DFT results

* cubic RhSi (110) (space group P2<sub>1</sub>3, cubic), B20 structure, 16.6 Å slab, relaxed in the 1×1 cell, cut between atomic planes 0.44 Å apart, with Si outermost on both sides: r²SCAN work function 5.06 eV
* Co (space group Fm-3m), (111) surface, unreconstructed: r2SCAN+rVV10 on rescaled PBEsol geometries (remark: not checked against measurements) work function 5.19 eV; vs experiment: Co (fcc, Fm-3m): work function 5 eV
* cubic W (311) (space group Im-3m, cubic), unreconstructed, vicinal to (211): r2SCAN+rVV10 on rescaled PBEsol geometries (remark: not checked against measurements) work function 4.18 eV; vs experiment: work function 4.55 eV ((311) face, 300 K, thermionic electron beam method)
* one layer of pseudomorphic Cu on Pt(111): r2SCAN+rVV10 (remark: the program warned about an electronic state; the added element's arrangement is assumed) work function 4.71 eV